Simulation summary

free-standing α-PbO2-type (Pbcn) GeO2(001) slab with 6 cation layers, hkl for a 4.3 × 5.3 × 4.8 Å cell, 2×1 in-plane cell, +2 H2O per face per 46 Å²; one-shot HSE06 on r²SCAN+rVV10 orbitals and geometries (remark: not checked against measurements; sensitive to the arrangement of H); change in ionization potential relative to the bare film (from the bulk VBM, averaged over both surfaces) -1.46 eV
isolated slab with 8 metal-atom layers built from bulk ferroelectric Pca21 HfO2 in the (011) orientation, 1×2 slab, polar c axis, 1 added F⁻ at the positive face and as many F on O sites at the negative face per 74 Å² cell; r²SCAN+rVV10 (remark: not checked against measurements; the bare film is only metastable); change in ionization potential relative to the bare film (from the bulk VBM, averaged over both surfaces) 1.13 eV